Na2NiO2 in Immm, +3% strain along the [100] axis, no transverse cell relaxation by PBEsol => mean distance to the nearest neighbour 2.068 Å, shortest distance from Ni to its first shell of neighbours 1.896 Å, longest distance from Ni to its first shell of neighbours 1.896 Å
Hf3CoPd2Ge3 in Amm2, +1.5% [010]/[100] shear strain by PBE => mean distance to the nearest neighbour 2.563 Å, shortest distance from Co to its first shell of neighbours 2.434 Å, longest distance from Co to its first shell of neighbours 2.437 Å
SrAl2TiO6 in P4/mmm, on the lattice of SrAl2HfO6 by PBEsol => mean distance to the nearest neighbour 1.968 Å, mean distance from the Ti site to its 12 nearest neighbours 2.481 Å
C3Si2 in R3m, +1.5% biaxial strain in the (0001) plane, other dimensions held by PBEsol => mean distance to the nearest neighbour 1.748 Å, shortest distance from C to its first shell of neighbours 1.531 Å, longest distance from C to its first shell of neighbours 1.891 Å
Zr3Si3N8 in R3, (0001) in-plane biaxial strain of -4.5%, no out-of-plane cell relaxation by PBEsol => mean distance to the nearest neighbour 1.792 Å, shortest distance from Zr to its first shell of neighbours 1.981 Å, longest distance from Zr to its first shell of neighbours 2.217 Å
YMg3Si2 in P6/mmm, fixed YAg3Si2 cell by PBEsol => mean distance to the nearest neighbour 2.696 Å, mean distance from the Mg site to its 8 nearest neighbours 2.684 Å
GeSi7 in R3, -1.5% biaxial strain in the (0001) plane, other dimensions held by PBEsol => mean distance to the nearest neighbour 2.345 Å, shortest distance from Si to its first shell of neighbours 2.336 Å, longest distance from Si to its first shell of neighbours 2.400 Å
InAlSb2 in P-4m2, -2.25% biaxial strain in the (001) plane, other dimensions held by PBEsol => mean distance to the nearest neighbour 2.666 Å, shortest distance from Al to its first shell of neighbours 2.636 Å, longest distance from Al to its first shell of neighbours 2.636 Å
NiCl2, sheet by PBEsol => mean distance to the nearest neighbour 2.357 Å, height between the outermost atoms 2.581 Å, lattice constant a 3.415 Å, mean distance from the Ni site to its 6 nearest neighbours 2.357 Å
PbSnSeTe in P4/mmm, (001) in-plane biaxial strain of +3%, no out-of-plane cell relaxation by PBE => mean distance to the nearest neighbour 3.151 Å, shortest distance from Te to its first shell of neighbours 3.151 Å, longest distance from Te to its first shell of neighbours 3.264 Å
BaCaRu2O6 in P4/mmm, on the lattice of BaCaSn2O6 by PBEsol => mean distance to the nearest neighbour 2.188 Å, mean distance from the Ru site to its 6 nearest neighbours 2.040 Å
CrMoN2 in P3m1, (0001) in-plane biaxial strain of -1.5%, no out-of-plane cell relaxation by PBEsol => mean distance to the nearest neighbour 2.048 Å, shortest distance from Mo to its first shell of neighbours 2.095 Å, longest distance from Mo to its first shell of neighbours 2.168 Å